## gaseous AlMe(AsH3), name: (arsine)(methyl)aluminium
r2SCAN-D4//ωB97X-D3(BJ) results
remark: not checked against measurements; more diffuse functions might bind the anion more; the ion is at best metastable
adiabatic electron affinity: 0.44 eV
VDE of the anion: 0.56 eV

## gaseous RhCp(NMe3), name: (cyclopentadienyl)(trimethylamine)rhodium
B2GP-PLYP-D3(BJ)//ωB97X-D3(BJ) results
remark: not checked against measurements; a ground state's spin is unsure; spin-contaminated; an electronic state is unsure; the ion is at best metastable; a dipole-bound anion wouldn't show in this basis
adiabatic electron affinity: -0.53 eV

## gaseous Rh(PH3), name: (phosphine)rhodium
PBE0-D3(BJ)//ωB97X-D3(BJ) results
remark: not checked against measurements; a ground state's spin is unsure; more diffuse functions might bind the anion more
adiabatic electron affinity: 0.37 eV
VDE of the anion: 0.35 eV

## gaseous Zn(NMe2)2, name: bis(dimethylamido)zinc
PBE0-D3(BJ)//ωB97X-D3(BJ) results
remark: not checked against measurements; the ion is at best metastable
adiabatic electron affinity: 0.05 eV
VDE of the anion: 1.08 eV

## gaseous GaMe(CH2Ph), name: (benzyl)(methyl)gallium
ωB97M-V//ωB97X-D3(BJ) results
remark: not checked against measurements
adiabatic electron affinity: 1.36 eV

## gaseous GeH3(SiH3), name: (silyl)germane
CCSD(T)//ωB97X-D3(BJ) results
remark: not checked against measurements; the ion is at best metastable
adiabatic electron affinity: -0.47 eV
VDE of the anion: 0.84 eV

## gaseous MoF(NH2), name: amidofluoromolybdenum
ωB97M-V//ωB97X-D3(BJ) results
remark: not checked against measurements; a ground state's spin is unsure
adiabatic electron affinity: 0.83 eV
VDE of the anion: 0.87 eV

## gaseous OtBu, name: tert-butoxyl radical
PBE0-D3(BJ)//ωB97X-D3(BJ) results
remark: this method's mean absolute error is over its lab check's limit
adiabatic electron affinity: 1.66 eV